- RbNaCdO2 in C2/c: HSE06 shortest distance between two atoms 2.195 Å
- Al2O3 in C2/c: HSE06 shortest distance between two atoms 1.762 Å
- Mn2Ni4Zn3 in C2/m: PBEsol shortest distance between two atoms 2.470 Å
- Ba2HgAsSb in P2_1/m: r2SCAN shortest distance between two atoms 2.570 Å